compound  system  theory  remark  EB(Ge 3d5/2) (adsorbate-free surface E_vac = 0, calibrated to one experimental line) [eV]  Ge 3d5/2 CLS relative to the substrate component [eV]
adsorbate-free Ge(100) with buckled Ge-Ge dimers in a p(2×2) arrangement  surface Ge atom (bonded to 3 Ge, and to W of the adsorbate; 0.5 Å below the adsorbate-free surface's top heavy atom) beside intact adsorbed WF6, coverage 0.78 × 10¹⁴ cm⁻²  HSE06 ΔSCF on r2SCAN+rVV10 geometries  its lab check passed, but had no case like this; partly dissociated, with a bond stretched by over 18%; a 3p hole stands in for the 3d one  33.68  -0.14